Simulation summary

formula & case & method & remark & Al 2p3/2 binding energy (referenced to the vacuum level of the adsorbate-free surface, calibrated to one measured line) [eV] \\
\hline
bare alpha-Al$_{2}$O$_{3}$ (0001) & surface Al atom (bonded to 5 O; 1.5 Å below the adsorbate-free surface's top heavy atom) beside reacted SiI4 (split into I3Si (on Al and O) and I (on Al)), adsorbate coverage of 0.73 per nm² & HSE06 ΔSCF on r²SCAN+rVV10 geometries & its lab check passed, but had no case like this; its calibration, in a metal, may not carry over; other products may be lower & 78.98 \\